When MgAl₂Se₄ (space group I-4) is calculated with r2SCAN meta-GGA, the bulk modulus is 38 GPa.
We ran r2SCAN+DMFT at 600 K with a fixed double counting on B2 RuSi and found that its DMFT magnetic-ion character of the band-edge states (lesser of the two edge values, 0 if there is no gap or a broad band defines it) is 0.00 %.
When Zr₃PtB₃ (space group C2/c) (spin polarization neglected) is calculated with r2SCAN meta-GGA, the formation energy is -0.96 eV per atom.
When the (0001) LiBa₂Al(BF₄)₂F₆ surface (space group R3) is calculated with r2SCAN meta-GGA, the γ_surf is 0.27 J m⁻².
We ran r2SCAN+U on ErNi₂ScO₅ (space group Pbam) (remark: 4f moments left out; the magnetic order is undecided) and found that its magnetization M is 0.22 μ_B/atom.
We ran r2SCAN+DMFT at 600 K with a fixed double counting, paramagnetic on LiNbFe₂P₂ (space group Pmma) (double counting: fixed, bands: r2scan, kelvin: 600) and found that its PM-state E_gap (DMFT) is 0.0 eV, its DMFT mass enhancement is 1.33, its electronic specific heat coefficient γ per formula unit from dynamical mean-field theory is 14.1 mJ/(mol K²), its largest persistent on-site moment along one axis in the paramagnetic DMFT solution is 0.26 μB and its maximum instantaneous local moment along a single axis (DMFT) is 1.71 μB.
We ran r2SCAN meta-GGA on Na₉Li₄Fe₃Zr₄Ti₄O₂₇ (space group P321) and found that its magnetization M is 0.00 μ_B/atom.
We ran r2SCAN+rVV10 on VSCl (space group F-43m) and found that its average volume per atom is 19.1 Å³/atom.
When Be₁₃Si₃B₆C₂ (space group P-4m2) is calculated with r2SCAN meta-GGA, the theoretical density is 2.48 g/cc, the energy above the convex hull of competing phases is 44 meV atom⁻¹ and the energy of cohesion is 4.90 eV per atom.
We ran r2SCAN meta-GGA on SrBeGe (space group P63/mmc) and found that its bulk modulus is 57 GPa.
We ran r2SCAN meta-GGA on TaSiN₃ (space group C2/c) and found that its magnetization M is 0.00 μ_B/atom.
When Mn₂Zn₃Sb₄ (space group P-3m1) is calculated with r2SCAN+rVV10, the formation energy is -0.02 eV per atom.
When Li₃LaAs₂ (space group P-3m1) is calculated with r2SCAN meta-GGA, the magnetization M is 0.00 μ_B/atom.
We ran the RPA on formation and cohesion (on r2SCAN's orbitals) on B₄C (space group Cmc2₁) and found that its E_coh (RPA) is 6.03 eV per atom and its ACFDT-RPA formation energy is -0.13 eV per atom. Experiment gives B4C (R-3m) a cohesive energy of 3020 kJ/mol and a formation enthalpy of -17.1 kcal/mol (298 K).
When WMo₂N₃ (space group Cm) is calculated with r2SCAN meta-GGA, the average volume per atom is 10.8 Å³/atom.
We ran r2SCAN+rVV10 on GeAs₂Se₅ (space group C2) and found that its theoretical density is 4.87 g/cc, its energy above the convex hull of competing phases is 26 meV atom⁻¹ and its energy of cohesion is 3.13 eV per atom.